DFT results

At the vdW-DF3-opt1 level, Cd2SiS4 in I-42m, no. 121 (+2% uniaxial strain along [100]) shows a volume of 24.1 Å³/atom.